First-principles data

1. Mg3ZnTe4 in #215: DFT-PBE density 4.055 g/cm³, mean distance to the nearest neighbour 2.744 Å, lattice constant a 6.428 Å, mean distance from Zn to its 4 nearest neighbours 2.704 Å, mean distance from Mg to its 4 nearest neighbours 2.811 Å
2. trigonal Te in P3121, (0001) surface, 9.9 Å film: DFT (LDA) work function 4.63 eV [expt.: Te (P3121): work function 4.7 eV (contact potential)]
3. LiCuO in #139, (110)-oriented surface, 18.1 Å film: rigid-ion Morse (force field) surface energy 0.32 J/m²
4. perovskite-type RbNbO3 in Amm2, neutral Rb vacancy, 30-atom cell: WC (remark: doubtful) net spin moment of the cell 0.114 μB, largest spin moment on one atom 0.014 μB
5. MgZnSSe in #8: DFT-PBE mean electronic relative permittivity 5.389, long-wavelength refractive index (mean over directions) 2.321
6. Ag2AlGaTe4 in #82: DFT-PBE density 5.416 g/cm³, mean distance to the nearest neighbour 2.700 Å, lattice constant a 6.409 Å, lattice constant c 12.29 Å, mean distance from Al to its 4 nearest neighbours 2.660 Å, mean distance from Ga to its 4 nearest neighbours 2.680 Å
7. Mg2ZnO3 in #164, (10-10)-oriented surface, 5.1 Å film: DFT (LDA) mean distance to the nearest neighbour 1.883 Å, distance between the film's outermost nuclei 5.088 Å, shortest distance between two atoms 1.841 Å
8. NiAs-type CrTe, (11-20)-oriented surface, 8.1 Å film: HSE03 (remark: doubtful: this k-mesh is coarse for a metal) work function 4.44 eV
9. 6R-PbI2, free-standing 2D crystal, 2 layers: PBE+D3(BJ) cleavage energy 0.20 J/m²
10. Pt3IrSi4 in #8: WC density of states within about 0.4 eV of the Fermi level 0.230 states/eV per atom
11. CoAgSn2 in #31, (010)-oriented surface, 20.7 Å film: DFT-r2SCAN work function 4.62 eV
12. Al2PAs in #6: GW (G0W0@PBE) computed band gap 2.03 eV